DFT results

Task: estimate the HSE06 (partly with r2SCAN force constants) + T-matrix and Boltzmann transport result for a substitutional Zr impurity at the C site (Zr_C) in 4H-silicon carbide (P63mc, No. 186) (4H structure, zirconium relaxes away from the quasi-cubic carbon site, net charge +2, 1 × 10^20 defects/cm^3, ignoring scattering by free carriers) (remark: the same calculation in r2SCAN missed its lab check on dopants that give free carriers; the defect's scattering is probably a little low; from a small supercell, whose images affect the defect strongly).
Answer: in-plane (⊥ c) lattice thermal conductivity at 300 K 118 W/(m·K) and κph(300 K) along c 115 W/(m·K)

Q: What does r2SCAN + T-matrix and Boltzmann transport give for Ni on Zn's site in wurtzite ZnO (P63mc) (charge +1, 3 unpaired electrons, no free-carrier scattering, 1e20 defects/cm³, averaged over directions) (remark: this method missed its lab check on dopants that give free carriers; the defect's scattering is probably a little low; leaves out scattering by the defect's spin or reorientation)?
A: The LTC at 300 K with the defect modelled solely by changes in interatomic force constants is 44.7 W/(m·K).

Task: estimate the HSE06 (partly with r2SCAN force constants) + T-matrix and Boltzmann transport result for interstitial Li in β-Si3N4 (P63/m) (charge +1, no free-carrier scattering, averaged over directions) (remark: the same calculation in r2SCAN missed its lab check on dopants that give free carriers; the defect's scattering is probably a little low; this method makes the pure crystal's conductivity far too high; rough, as an atom is too loosely held to be harmonic).
Answer: lattice thermal conductivity at 300 K for a defect concentration of 1 × 10¹⁷ cm⁻³ 204 W/(m·K), phononic thermal conductivity at 300 K with 1 × 10¹⁸ defects per cubic centimeter 204 W/(m·K), lattice thermal conductivity κl (300 K, 1e19 defects/cm³) 200 W/(m·K), lattice thermal conductivity (LTC) with 1 × 10^20 defects/cm^3 at T = 300 K 175 W/(m·K) and κL at 300 K with 1 × 10²¹ defects/cm³ 104 W/(m·K)

Task: estimate the r2SCAN + T-matrix and Boltzmann transport result for Sb on In's site in wurtzite InN (P63mc) (charge +2, no free-carrier scattering, averaged over directions) (remark: this method missed its lab check on dopants that give free carriers; the defect's scattering is probably a little low).
Answer: lattice thermal conductivity at 300 K for a defect concentration of 1 × 10¹⁷ cm⁻³ 118 W/(m·K), phononic thermal conductivity at 300 K with 1 × 10¹⁸ defects per cubic centimeter 117 W/(m·K), lattice thermal conductivity κl (300 K, 1e19 defects/cm³) 110 W/(m·K), lattice thermal conductivity (LTC) with 1 × 10^20 defects/cm^3 at T = 300 K 79.2 W/(m·K) and κL at 300 K with 1 × 10²¹ defects/cm³ 36.0 W/(m·K)

Q: What does r2SCAN + T-matrix and Boltzmann transport give for a substitutional Ni impurity at the Al site (Ni_Al) in α-alumina (R-3c, No. 167) (charge state -1, 2 unpaired electrons, free-carrier scattering neglected, defect concentration 1 × 10²⁰ cm⁻³) (remark: this method missed its lab check on dopants that give free carriers; the defect's scattering is probably a little low; leaves out scattering by the defect's spin or reorientation)?
A: The in-plane (⊥ c) lattice thermal conductivity at 300 K is 33.5 W/(m·K) and the κph(300 K) along c is 34.3 W/(m·K).

Task: estimate the r2SCAN + T-matrix and Boltzmann transport result for Mn on Al's site in wurtzite AlN (P63mc) (charge +2, 2 unpaired electrons, no free-carrier scattering, 1e20 defects/cm³, averaged over directions) (remark: this method missed its lab check on dopants that give free carriers; leaves out scattering by the defect's spin or reorientation).
Answer: lattice thermal conductivity at 300 K with defect scattering from the mass difference only 232 W/(m·K)

Q: What does HSE06 (partly with r2SCAN force constants) + T-matrix and Boltzmann transport give for Au on Ge's site in diamond-cubic Ge (Fd-3m) (charge -1, no free-carrier scattering, 1e20 defects/cm³) (remark: the same calculation in r2SCAN missed its lab check on dopants that give free carriers; rough, as its electronic state depends on the k-points; the force constants are rough)?
A: The lattice thermal conductivity at 300 K with a boundary scattering length of 20 nm is 5.81 W/(m·K), the lattice thermal conductivity at 300 K with a boundary scattering length of 100 nm is 9.63 W/(m·K) and the lattice thermal conductivity at 300 K with a boundary scattering length of 1000 nm is 13.4 W/(m·K).

Q: What does HSE06 (partly with r2SCAN force constants) + T-matrix and Boltzmann transport give for a substitutional Zn atom (Zn_Si) in diamond cubic silicon (neutral charge state, spin magnetic moment 2 μB) (remark: the same calculation in r2SCAN missed its lab check; leaves out scattering by the defect's spin or reorientation; rough, as it's largely extrapolated to long waves; rough, as its electronic state depends on the k-points)?
A: The κL at 300 K with 1 × 10²¹ defects/cm³ is 26.2 W/(m·K).